| Formula | System | Method | Remark | Decadic logarithm of the rate coefficient in s⁻¹ for reaction out of the adsorbed state at 250 °C |
|---|---|---|---|---|
| Cu (111), bare | reaction Ru(tmm)(CO)3 → Ru(tmm)(CO)2* + CO* (Ru(tmm)(CO)3 = tricarbonyl(trimethylenemethane)ruthenium) at a full inhibitor layer of ethanethiol (bound by EtSH → C2H5S* + ½ H2; 6.1 per nm²), less one molecule per cell,, 1.48 nm² supercell, gas pressure 10 Pa | transition-state theory on rev-vdW-DF2//r2SCAN+rVV10 | not checked against measurements; a surface atom is drawn up, over an unknown barrier; from a constrained structure, not a true saddle; with estimated vibrations | -0.8 |
| a-Al2O3 with a surface OH coverage of 7.2 per nm² | reaction O-[C3H9Si]* + Mo(NtBu)2(NMe2)2 → O-Mo(NtBu)2(NMe2)* + [C3H9Si]NMe2 (Mo(NtBu)2(NMe2)2 = bis(tert-butylimido)bis(dimethylamido)molybdenum) at a full inhibitor layer of (dimethylamino)trimethylsilane (bound by SiMe3(NMe2) + H* → SiC3H9* + C2H7N; 2.7 per nm²), less one molecule per cell,, 1.11 nm² supercell, gas pressure 10 Pa | transition-state theory on rev-vdW-DF2//r2SCAN+rVV10 | not checked against measurements; crowded by its periodic images; one patch of a glass that a learned potential made; the slab has a lower form; with estimated vibrations | -6.5 |
| W (110), bare | reaction HfI4 → HfI4* (between the inhibitors) at a full inhibitor layer of bis(dimethylamino)dimethylsilane (bound by SiMe2(NMe2)2 → SiC4H12N* + C2H6N*; 1.3 per nm²), 1.48 nm² supercell, gas pressure 10 Pa | transition-state theory on optB88-vdW//r2SCAN+rVV10 | not checked against measurements; from a constrained structure, not a true saddle; the inhibitors move aside, over an unknown barrier; the top may be a constrained point on the way into the layer; with estimated vibrations | -1.4 |
| (2×2)-O/Ru(0001) with 1/4 ML of O at hcp sites | reaction Hf(NMe2)4 → Hf(NMe2)3* + NMe2* (Hf(NMe2)4 = tetrakis(dimethylamido)hafnium), 1.01 nm² supercell, gas pressure 10 Pa | transition-state theory on rev-vdW-DF2//r2SCAN+rVV10 | this method missed its lab check on sticking probabilities; crowded by its periodic images; the saddle may be that of another motion | 10.2 |
| methylated amorphous SiO2 with 2.8 × 10¹⁴ Si-CH3/cm² and 1.4 × 10¹⁴ OH/cm² (SiOCH model) | reaction O-H* + Si2Cl6 → O-SiCl3* + SiHCl3, 1.45 nm² supercell, gas pressure 10 Pa | transition-state theory on optB88-vdW//r2SCAN+rVV10 | r2SCAN+rVV10 missed its lab check on sticking probabilities; one patch of a glass that a learned potential made; the slab may have a lower form; with estimated vibrations | -3.3 |
| a-HfO2 with a surface OH coverage of 6.7 per nm² | reaction Hf(NMe2)4 → HfC8H24N4(H)* (in which the surface's O-H bond parts, with what it took from the surface in brackets; Hf(NMe2)4 = tetrakis(dimethylamido)hafnium) at a full inhibitor layer of CF3COOH (bound by CF3COOH + OH* → C2O2F3* + H2O; 4.2 per nm²), less one molecule per cell,, 1.19 nm² supercell, gas pressure 10 Pa | transition-state theory on HSE06-D3(BJ)//r2SCAN+rVV10 | not checked against measurements; from a constrained structure, not a true saddle; one patch of a glass that a learned potential made; with estimated vibrations | 7.0 |
| amorphous Si3N4 with 4.3×10¹⁴ cm⁻² NH2 and 4.3×10¹⁴ cm⁻² NH | reaction N-[C3H7Cl2Si]* + HfCp(NMe2)3 → N-Hf(C5H5)(NMe2)2* + [C3H7Cl2Si]NMe2 (HfCp(NMe2)3 = (cyclopentadienyl)tris(dimethylamido)hafnium) at a full inhibitor layer of trichloro(propyl)silane (bound by Si(nPr)Cl3 + H* → SiC3H7Cl2* + HCl; 2.6 per nm²), 1.16 nm² supercell, gas pressure 10 Pa | transition-state theory on HSE06-D3(BJ)//r2SCAN+rVV10 | not checked against measurements; from a constrained structure, not a true saddle; its edge-sharing tetrahedra may be unusually reactive; one patch of a glass that a learned potential made; the slab has a lower form; with estimated vibrations | -59.5 |
| Si(100)-(2×1) with H-Si-Si-H surface dimers (one H per dimer atom) | reaction GeCl4 → GeCl3* + Cl* (opening one of the surface's Si-Si bonds), 1.18 nm² supercell, gas pressure 10 Pa | transition-state theory on ωB97M-V//r2SCAN+rVV10 | r2SCAN+rVV10 missed its lab check on sticking probabilities; from a constrained structure, not a true saddle; with estimated vibrations | -5.2 |